Computed values

1. free-standing (001) slab of polar orthorhombic (Pca21) HfO2 with 8 cation layers, spontaneous polarization along c, (1×2) supercell, 1 O²⁻/52 Å² shifted from the − face to the + face: one-shot HSE06 on r²SCAN+rVV10 orbitals and geometries (remark: not checked against measurements; the k-mesh can miss a band edge) electron affinity of the P+ face measured from the bulk E_C 2.15 eV, χ (bulk CBM, P⁻ surface) 2.15 eV
2. free-standing (001) slab of monoclinic (P21/c) Hf0.5Zr0.5O2 with 6 cation layers, Hf and Zr alternating plane by plane, 1 surface O swapped for 2 Cl apiece on each side of a cell of area 27 Å²: r²SCAN+rVV10 (remark: not checked against measurements; the k-mesh can miss a band edge) bulk-based electron affinity of the surface with the higher vacuum level 4.28 eV, χ (bulk CBM, lower-E_vac side) 3.87 eV
3. free-standing (-101) slab of monoclinic (P21/c) ZrO2 with 8 cation layers, biaxially strained by +1.5%, no adsorbates: r²SCAN+rVV10 (remark: not checked against measurements; the k-mesh can miss a band edge) bulk-referenced electron affinity (average of the two surfaces) 2.39 eV